r2SCAN+rVV10 gives orthorhombic GeS(100) covered by cubic Pd(111) a shortest distance across of 2.37 Å and an interface dipole of 1.07 eV. r2SCAN+rVV10 predicts that rhombohedral KLuS₂(101̄4) covered by cubic Ti₃InN(110) has a shortest distance across of 2.33 Å and an interface dipole of 1.07 eV. r2SCAN+rVV10 predicts that hexagonal WS₂(0001) covered by hexagonal TaB₂(0001) has a shortest distance across of 2.50 Å and an interface dipole of 0.161 eV. r2SCAN+rVV10 predicts that trigonal GeO₂(101̄0) covered by cubic ScAl₃(111) has a shortest distance across of 1.97 Å.